Formula & System & Functional & Remark & Filled Kohn-Sham level of H relative to the conduction band minimum (charge -1) [eV] \\
\hline
interstitial H in amorphous In-Ga-Sn-Zn oxide (In:Ga:Sn:Zn = 2:1:1:2) & mean over 3 sites with 1 Ga around the site & HSE06 hybrid DFT & a learned potential made the glass; probably too shallow; leaves out levels buried in the valence band & -2.01 \\